Q: What does r2SCAN give for an yttrium–hydrogen defect pair (Y_Hf–H_i) in o-hafnium dioxide in No. 29 (charge 0, C1 symmetry, local vibrational mode: the highest of 2, mainly a stretch of O-H)?
A: The anharmonic fundamental frequency in the independent-mode approximation is 3405 1/cm, the anharmonic first-overtone frequency is 6617 1/cm, the anharmonic v = 0 → 1 transition wavenumber on deuteration (H → D) is 2512 1/cm, the frequency ratio r = ω_H/ωD including anharmonicity is 1.355 and the relative frequency shift due to anharmonicity Δν_anh/ν_harm is -5.1 %.